Simulation summary

RPBE//rev-vdW-DF2 predicts that the reaction Zr(cyclo[C(CH2)CHCHCHCH])(CH3O)(MeCp)(CH3)* → Zr(CH3O)(MeCp)(CH3)* + cyclo[C(CH2)CHCHCHCH]* on Al-terminated D023-ZrAl3(110) (remark: the saddle is mainly another motion than the bond's breaking) has an activation energy from the adsorbed reactant of 1.62 eV.
rev-vdW-DF2 predicts that the dissociation step *Ru(CH2CHCHCH2)(CO)3 → *Ru(CH2CHCHCH2)(CO)2 + *CO on O/Ru(0001) with 10.1 O atoms per nm² already on the surface (A = 1.59 nm²) (remark: this method missed its lab check on clean surfaces' barriers; a ligand is bound by another atom than usual; the barrier may be too high, as the path starts above the reactants' lowest state; the saddle has no imaginary mode on a rigid slab) has an activation energy from the adsorbed reactant of 0.46 eV.
optB88-vdW//rev-vdW-DF2 predicts that the elementary step CH3NC(CH3)N* + * → CH3NC(CH2)N* + H* on NiAl(100) with Al termination (remark: the same calculation in rev-vdW-DF2 missed its lab check) has an activation energy from the adsorbed reactant of 1.09 eV.
RPBE//rev-vdW-DF2 gives the surface reaction Ir(CH2CHCH2)(CO)3(ads) → Ir(CH2CHCH2)(CO)2(ads) + CO(ads) on CH2CHCH2-covered Ir(111) (3.1 CH2CHCH2 per nm²) (A = 1.61 nm²) (remark: a bond is so stretched that an adsorbate may be little more than its pieces; a ligand is bound by another atom than usual; the reactant is unbound in this method, so this means little) an activation energy from the adsorbed reactant of 0.33 eV.
r2SCAN+rVV10//rev-vdW-DF2 predicts that the reaction IrCl(CO)3* → Ir(CO)3* + Cl* on Si-terminated IrSi(011) (axes b < a < c) precovered with 7.6 CH3 per nm² (A = 1.57 nm²) (remark: the same calculation in rev-vdW-DF2 missed its lab check on clean surfaces' barriers; an adsorbed state may be short-lived; the saddle has no imaginary mode on a rigid slab; the surface itself rearranges; the layer rearranges into a higher form than its reference, and a lower one may exist) has an activation energy from the adsorbed reactant of 0.66 eV.
r2SCAN+rVV10//rev-vdW-DF2 predicts that the reaction SiHCl3* → SiCl3* + H* on Si-terminated CoSi2(111) precovered with 6.3 CH2CHCH2 per nm² (1.12 nm² cell) (remark: the same calculation in rev-vdW-DF2 missed its lab check on clean surfaces' barriers; the surface itself rearranges; the barrier may be too high, as the path starts above the reactants' lowest state; the layer rearranges into a higher form than its reference, and a lower one may exist; the search may have missed a lower arrangement of the layer; the barrier may be too low, as DFT didn't follow the whole path) has an activation energy from the adsorbed reactant of 2.32 eV.
rev-vdW-DF2 gives the reaction CH2C(C)CH* → CH2CC* + CH* on Al/Ru-terminated RuAl(110) (remark: this method missed its lab check) an activation energy from the adsorbed reactant of 0.44 eV.
r2SCAN+rVV10//rev-vdW-DF2 gives the reaction cyclo[C(O)CHCH2CHCHCHCHCH]* → cyclo[CCHCH2CHCHCHCHCH]* + O* on Rh(100) (remark: the same calculation in rev-vdW-DF2 missed its lab check) an activation energy from the adsorbed reactant of 1.54 eV.